## tetragonal Pb2ZrO2Se2 (space group I4/mmm), +2% uniaxial strain along [110]
HSE06 hybrid DFT results
mean transverse strain ε_trans: -0.454 %

## rhombohedral Y3Pd2Al7 (space group R-3m), +1% uniaxial strain along [0001]
r2SCAN meta-GGA results
mean transverse strain ε_trans: -0.245 %

## CeCoSi (space group P4/nmm), +0.75% uniaxial strain along [001]
GGA-PBEsol results
mean transverse strain ε_trans: -0.242 %

## LiSmPd2P2 (space group P-3m1), -1.2% uniaxial strain along [1-100]
GGA-PBEsol results
mean transverse strain ε_trans: 0.435 %